| compound | space group | case | theory | remark | result |
|---|---|---|---|---|---|
| monoclinic ZrO2 | P21/c | F on O's site, charge +1, at a 3-fold site of O, C1 symmetry, atom: the defect's F, with 3 Zr and 2 O as neighbours | RPBE at r2SCAN's lattice | - | Einstein wavenumber ν̃_E in the stiffest direction with the remaining atoms held fixed 449 cm^-1 |
| the antiphase boundary on (3 1 0) with displacement vector 1/2[1 -1 1] in CsCl-type ScAl | - | - | DFT-r2SCAN | without spin, though a magnetic state lies lower | largest interstitial void radius (void center to nearest nucleus) 2.02 angstrom |
| Si dangling bond (backed by two N and one O) with Sb in place of the Si near the interface of SiO2 on Si3N4 | - | d_int = 0.7 Å (in a-Si3N4, from interface #2) | HISS | one site in one model; the same calculation in HSE06 missed its lab check | (0/-1) charge transition level above the VBM of amorphous Si3N4 3.55 eV; (-1/-2) charge transition level above the VBM of amorphous Si3N4 4.19 eV |
| amorphous SiO2 surface with OH at an areal density of 4.1 nm⁻² | - | I atom (bonded to Hf; I-Hf 2.82 Å; one of 2 alike) of intact adsorbed HfI4, at a coverage of 0.69/nm² | HSE06 ΔSCF on r2SCAN+rVV10 geometries | not checked against measurements; one small patch, and a learned potential made the glass; the surface is metastable, as it has a lower form | ΔE_B(I 3d5/2) relative to Hf-bonded I in HfI4 gas -2.12 eV |
| Cu3Au | Pm-3m | coherent twin boundary on (111), under 2% compressive biaxial strain in the plane | DFT-r2SCAN | rough | expansion normal to the fault plane 0.01 angstrom |
| HN(CH3)2 on Co/Si-terminated CoSi2(110) | - | - | detailed balance with unit sticking on r2SCAN+rVV10//rev-vdW-DF2 | the same calculation in rev-vdW-DF2 missed its lab check on binding energies | log10 of the rate constant for desorption in s⁻¹ at 200 °C 3.7; log10 of the rate constant for desorption in s⁻¹ at 300 °C 6.0; log10 of the rate constant for desorption in s⁻¹ at 400 °C 7.6 |
| adsorbate-free Si0.5Ge0.5(001)-(2×1) | - | reaction Si2H6(g) → Si2H5* + H* (dissociative adsorption) at the two atoms of one dimer (bare Si and bare Si), 2.46 nm² surface cell | transition-state theory on r2SCAN+rVV10 | this method missed its lab check on barriers; one random arrangement of the alloy | common logarithm of the rate constant in s⁻¹ for the adsorbed reactant to cross the barrier at 800 °C 10.7; common logarithm of the rate constant in s⁻¹ for the adsorbed reactant to cross the barrier at 1000 °C 10.9 |
| amorphous InGaZnO4 surface with OH at an areal density of 6.9 nm⁻² | - | C atom (in C4H10Al; bonded to 3 H and C; C-C 1.53 Å) of reacted AlEt3 (split into C4H10Al (on O) and C2H5 (on Ga)), at a coverage of 0.86/nm² | r2SCAN ΔSCF on r2SCAN+rVV10 geometries | its lab check passed, but had no case like this; one small patch, and a learned potential made the glass; the surface is metastable, as it has a lower form; other products may be lower | E_B(C 1s) (adsorbate-free surface E_vac = 0, calibrated to one experimental line) 289.36 eV |
| the reaction CH3C(C)CH* → CH3CCH* + C* on Al/Co-terminated CoAl(110) | - | - | harmonic transition-state theory on RPBE//rev-vdW-DF2 | - | log10 of the forward rate constant in s⁻¹ at 200 °C 4.5; log10 of the forward rate constant in s⁻¹ at 300 °C 5.9; log10 of the forward rate constant in s⁻¹ at 400 °C 7.0; base-10 logarithm of the per-site reverse rate constant in s⁻¹ at 300 °C and unit coverages 1.7 |
| interstitial O2 molecule in amorphous In-Ga-Zn oxide (In:Ga:Zn = 3:2:1) | - | mean for sites next to voids, Fermi energy at the conduction band edge, with respect to gaseous O2 | DD-PBE0 | a learned potential made the glass; not checked against measurements, and a related check on crystals missed; without dispersion | formation energy in charge state 0 1.19 eV; formation energy in charge state -1 0.23 eV; formation energy in charge state -2 -0.47 eV |
| gaseous Fe(CO)3 | - | name: tricarbonyliron | CCSD(T)//ωB97X-D3(BJ) | not checked against measurements; spin-contaminated | VEA 0.94 eV |
| CH3 adlayer on the Si-terminated NbSi2(10-12) surface | - | surface cell area 1.53 nm² | rev-vdW-DF2 | - | work function of the adsorbate-covered surface at 5.2 per nm² 3.63 eV; mean atoms-in-molecules (Bader) net charge per adsorbate at 5.2 per square nanometre -0.69 e |
| Tb-doped tetragonal (P42/nmc) ZrO2 with Tb on 6.25% of cation sites and compensating vacancies on 1.56% of O sites | - | fully relaxed, single Zr30Tb2O63 SQS | DFT-HSE06 | the same calculation in r2SCAN+rVV10 missed its lab check | ε_r^S (static, mean) 44.2; lowest principal low-frequency permittivity at constant strain, electronic plus ionic 21.2; middle eigenvalue of the static dielectric tensor at fixed strain 54.8; largest principal static relative permittivity ε^S 56.8 |
| antipolar orthorhombic (Pbca) HfO2 with Sn on 6.25% of the cation sites | - | stress-free, one quasi-random Hf30Sn2O64 cell | DFT-PBEsol | not checked against measurements | short lattice constant of the pseudocubic cell 4.992 angstrom; intermediate pseudocubic lattice parameter 5.047 angstrom; longest cell edge in the pseudocubic setting 5.217 angstrom |
| a-SiCN:H with 39 at.% H (modeled as Si36N22C28H54) | - | reaction Si-CH3 + HBr → Si-Br + CH4 of one molecule with one Si-CH3 bond, one bond chosen for product stability, 1.87 Å long, coordination 2 N + 2 C at the attacked Si and 3 H + 1 Si at the leaving C, angles to the bond at that C 110°, 111°, 113° | r2SCAN+rVV10 | the glass is a bond-switching model | ZPE(pre-reaction complex) − ZPE(free molecule) − ZPE(empty glass) 0.05 eV; ZPE(TS) − ZPE(free gas) − ZPE(empty glass) 0.02 eV; zero-point vibrational energy correction to ΔE_rxn (from the separated molecule and glass, by-product taken out to the gas phase) 0.09 eV |
| rearranged form of amorphous Al2O3 with OH, after replacing 3.6 OH per nm² by Br | - | reaction OH(surface) + HBr(g) → Br(surface) + H2O(g), 1.11 nm² cell | r2SCAN+rVV10 | not checked against measurements; a rebuilt layer, which a real surface needn't reach; one patch of a glass that a learned potential made | cumulative average reaction energy up to this coverage, starting from zero -0.15 eV; average ΔE of reaction over the coverage range from 1.8 per nm² to the present coverage -0.07 eV |
| Se–O bond in gas-phase SeO | - | - | PBE0-D3(BJ)//ωB97X-D3(BJ) | not checked against measurements | bond strength (BDE, 0 K) 4.39 eV |
| aqueous [In(C2H8N2)(H2O)4]³⁺ | - | octahedral, singlet, ligand bound by 2 amine N; ligand, in any protonation state: ethylenediamine | B3LYP-D4/C-PCM with no outer waters | - | harmonic wavenumber of the highest-frequency mode 3799 cm^-1 |
| 3C-SiC | F-43m | interstitial Fe, neutral, 2 unpaired electrons | r2SCAN + T-matrix and Boltzmann transport | this method missed its lab check; leaves out scattering by the defect's spin or reorientation; may not be converged in the phonon mesh | lattice thermal conductivity at 300 K for a defect concentration of 1 × 10¹⁷ cm⁻³ 502 W/m-K; phononic thermal conductivity at 300 K with 1 × 10¹⁸ defects per cubic centimeter 476 W/m-K; lattice thermal conductivity at 300 K for a defect concentration of 1 × 10¹⁹ cm⁻³ 369 W/m-K; lattice contribution to the thermal conductivity at 300 K with 1 × 10²⁰ defects per cm³ 195 W/m-K |
| substitutional defect In_W in an unsupported 2H-WSe2 sheet one monolayer thick | - | - | r2SCAN+rVV10 + spin-orbit coupling | such values missed their lab check | (-1/-2) defect level above the top of the valence band 1.64 eV; (-1/-2) defect level below the bottom of the conduction band -0.23 eV; charge-state transition energy E(-1/-2) on the absolute vacuum scale -3.45 eV |
| NiSi2 (nickel disilicide) | Fm-3m | silicon antisite on the nickel site (Si_{Ni}) | PBEsol + dilute-defect thermodynamics | not checked against measurements; which defect holds an off-stoichiometry is unsure | E_f^eff (300 °C, stoichiometric) 1.12 eV; E_f^eff (300 °C, 0.2 at.% excess Ni) 2.01 eV; E_f^eff (300 °C, 0.2 at.% excess Si) -0.14 eV |
| an adatom of Hf on free-standing monolayer 2H-MoSe2 | - | - | DFT-HSE06 | the same atoms are lower as another defect; not checked against measurements | binding energy of the free neutral atom to the sheet (positive if bound) 1.74 eV |
| gas-phase ZnCl(NH2) fragmentation yielding ZnCl and NH2 | - | - | CCSD(T)//ωB97X-D3(BJ) | not checked against measurements | bond strength (BDE, 0 K) 3.63 eV |
| gaseous BMe2(OtBu) | - | name: (tert-butoxy)dimethylborane | binary-encounter-Bethe (BEB) theory on Hartree-Fock orbitals with an ωB97M-V threshold | not checked against measurements | σ_ion (total, electron impact, 10 eV) 0.0129 Å²; σ_ion (total, electron impact, 12 eV) 0.242 Å²; σ_ion (total, electron impact, 15 eV) 1.34 Å²; σ_ion (total, electron impact, 20 eV) 5.51 Å²; σ_ion (total, electron impact, 30 eV) 12.0 Å²; σ_ion (total, electron impact, 50 eV) 17.7 Å² |
| GaAs (gallium monoarsenide) | F-43m | interstitial helium atom at a (110)-oriented antiphase boundary, boundary laterally shifted from the ideal geometry, q = 0, referenced to the defect's lowest-energy bulk site | PBEsol on rescaled r2SCAN geometries (VASP) | not checked against measurements | relative energy of the site adjacent to 3 Ga and 1 As atoms at a distance of 1.0 Å from the middle of the fault 0.006 eV; relative energy of the site adjacent to 4 gallium atoms at a distance of 3.0 Å from the middle of the fault -0.016 eV |
| one added water molecule (whole or as two hydroxyls) in amorphous In-Ga-Zn oxide (In:Ga:Zn = 5:1:3) | - | at a site beside a void where it rests at charge 0 as two hydroxyls, with O bonded to Zn at 2.03 Å, In at 2.22 Å, In at 2.31 Å, and O bonded to In at 2.13 Å, In at 2.16 Å, In at 2.43 Å, Fermi level at the conduction band minimum, against water vapour | HISS | a learned potential made the glass; not checked against measurements, and a related check on crystals missed; without dispersion; one site in one model | formation energy in charge state 0 -1.64 eV |
| cation-deficient wurtzite ZnO with 4.17% of cation sites vacant to compensate Ga on 8.33% of cation sites | - | fully relaxed, single Zn42Ga4O48 SQS | DFT-HSE06 | not checked against measurements | low-frequency dielectric constant for E ⊥ c, clamped cell 8.14; static k value along c at fixed strain 9.56 |
| aqueous [Si(H2SiO4)(H3SiO4)(OH)2]⁻ | - | tetrahedral, singlet, ligand bound by 2 O, protonated at O ×5; ligand, in any protonation state: silicate | ωB97M-V/SMD//B3LYP-D4 with no outer waters | - | Si IAO atomic charge 1.97 e; net charge on the H3SiO4 ligand from IAO population analysis -0.69 e; net charge on the H2SiO4 ligand from IAO population analysis -1.30 e; IAO group charge averaged over the hydroxide ligands -0.49 e; IAO charge on the most positive H 0.425 e |
| amorphous Ta39Al14N47 | - | ISPIN = 1 | RPBE on rescaled r2SCAN cells | not checked against measurements; a learned potential made the glass | mass per unit volume 10.70 g cm⁻³ |
| isolated Be⁰–Fe⁰ atom pair | - | lowest-energy state found, μ > 0 for Fe(δ+) polarity | scalar-relativistic r2SCAN | - | dipole at 0.35 Å internuclear separation 2.26 D; dipole at 0.4 Å internuclear separation 2.26 D; dipole at 0.45 Å internuclear separation 2.27 D; dipole at 0.5 Å internuclear separation 2.30 D; dipole at 0.6 Å internuclear separation 2.32 D; dipole at 0.7 Å internuclear separation 2.30 D |
| gas-phase dissociative electron attachment e⁻ + HfCl3(Me-amd) → HfCl2(Me-amd)⁻ + Cl | - | Me-amd: N,N'-dimethylacetamidinato | r2SCAN-D4//ωB97X-D3(BJ) | not checked against measurements | thermochemical onset at 0 K 4.78 eV |
| one Bi atom on an unsupported 1H-MoS2 monolayer in which a single Mo is replaced with Re | - | - | HSE06+rVV10 on r2SCAN+rVV10 geometries | the same calculation in r2SCAN+rVV10 missed its lab check | binding strength at the deepest site, measured from the isolated atom (positive if bound) 0.38 eV; ΔE_TS for atom permeation, referenced to the gas-phase atom 5.60 eV; lowest-energy-site energy with respect to an adatom on the pristine monolayer -0.01 eV; ΔE_TS for passing through the sheet (ref. adatom on pristine sheet) 5.97 eV |